First-principles data

r²SCAN run on Nb-Au compound Nb2Au3 (Immm, #71) finished: lowest optical phonon at the zone centre (negative if imaginary) = 61.68 cm⁻¹
PBEsol run on strontium calcium zinc arsenide SrCaZnAs2 (Cmc21, #36), (100) plane strained biaxially by +0.8% finished: lowest optical phonon at the zone centre (negative if imaginary) = 77.34 cm⁻¹
CHGNet 0.3.0 (machine-learned potential) run on cobalt gallium fluoride CoGaF6 (R-3, #148) finished: lowest optical phonon at the zone centre (negative if imaginary) = 98.74 cm⁻¹
rVV10 run on NbSnS2Se2 (P-3m1, #164), (0001) plane strained biaxially by +2.4% finished: lowest optical phonon at the zone centre (negative if imaginary) = 31.36 cm⁻¹
PBEsol run on Sr2V2O7 (C2/m) finished: lowest optical phonon at the zone centre (negative if imaginary) = 64.82 cm⁻¹, mean electronic relative permittivity = 3.533, mean lattice thermal conductivity at 300 K = 2.559 W/(m K), mean lattice thermal conductivity at 300 K with a single isotope of each element = 2.562 W/(m K), long-wavelength refractive index (mean over directions) = 1.880
r²SCAN run on Sc-Rh-Ni compound Sc3RhNi2 (P4/mmm, #123) finished: lowest optical phonon at the zone centre (negative if imaginary) = 94.43 cm⁻¹
MACE-MPA-0 (machine-learned potential) run on magnesium mercury sulfide Mg3HgS4 (P-43m, #215) finished: lowest optical phonon at the zone centre (negative if imaginary) = 58.46 cm⁻¹
PET-OMat-S+D3(BJ) (machine-learned potential) run on magnesium zinc hafnium oxide MgZnHfO4 (Imma, #74) finished: lowest optical phonon at the zone centre (negative if imaginary) = 70.04 cm⁻¹, mean lattice thermal conductivity at 300 K = 10.14 W/(m K), mean lattice thermal conductivity at 300 K with a single isotope of each element = 10.27 W/(m K)